Simulation summary

At the EAM (force field) level, Ag7Cu (space group P4/mmm) shows a shear modulus (VRH average) of 32.74 GPa, a Hill-averaged Young's modulus of 89.41 GPa, an elastic constant C11 of 167.0 GPa, an elastic constant C12 of 66.25 GPa, an elastic constant C13 of 99.11 GPa and an elastic constant C33 of 133.6 GPa.

At the PET-OMAD-S+D3(BJ) (machine-learned potential) level, Mg2Cd3SeSTe3 (space group C2221) shows a formation energy from the elements of -0.57 eV/atom.

At the GGA-PBEsol level, ZnNi5 (space group Cmmm) shows a net magnetization of 0.32 μB/atom.

At the GGA-PBEsol level, Ag4Cu2Sn2SOTe6 (space group Cm) shows a formation energy from the elements of -0.13 eV/atom.

At the DFT-LDA level, MgBeSi2As4 (space group I-4) (-2% biaxial strain in the (001) plane) (remark: doubtful) shows an electron effective mass m* of 0.32 m0.

At the mBEEF level, In4As3PS4 (space group Cm) (remark: doubtful: it includes the strain energy of another functional's geometry) shows a formation energy from the elements of -0.30 eV/atom.

According to sX-LDA, RuPd2NiSi4 (space group Pm) (+1% uniaxial strain along [010]) has a density of electronic states g(E) within roughly 0.2 eV on either side of the Fermi level of 0.155 states/eV per atom.

At the GGA-PBEsol level, Zr2PdMn3Al2 (space group P3m1) (-1.6% biaxial strain in the (10-10) plane) shows a density of electronic states g(E) within roughly 0.2 eV on either side of the Fermi level of 1.053 states/eV per atom, a near-EF spin polarization of -26.21 %, a largest atomic spin magnetic moment of 2.730 μB, an E(ε) − E(0) of 4.119 meV atom⁻¹ and a mean biaxial stress (tension positive) of -2.589 GPa.

According to r2SCAN meta-GGA, Mg3Ni2PdGa3 (space group P-6) (+2% uniaxial strain along [11-20]) has an avg. transverse strain εT of -0.659 %.

According to HSE06 hybrid DFT, ScTaCo4Ga2 (space group P-6m2) (remark: doubtful) has a formation energy from the elements of -0.31 eV/atom.

At the MACE-MPA-0 (machine-learned potential) level, ScRh4Al3 (space group R-3m) shows a formation energy from the elements of -1.10 eV/atom.

At the GGA-PBEsol level, CaYLi2Ga2 (space group P-3m1) shows a density of electronic states g(E) within roughly 0.2 eV on either side of the Fermi level of 0.708 states/eV per atom.

According to GGA-PBEsol, MgCd4Te5 (space group R3m) has an electron effective mass m* of 0.08 m0.

According to DFT-LDA, AuAlSnSe4 (space group C2) (C2 order) has a V/N of 24.9 A^3/atom.

At the HSE06+D3(BJ) level, Mg2ScAs2 (space group P-3m1) (-3% biaxial strain in the (10-10) plane) shows a V/N of 19.0 A^3/atom.

According to GGA-PBEsol, Cd4HgS3Te2 (space group Cm) has a V/N of 28.3 A^3/atom.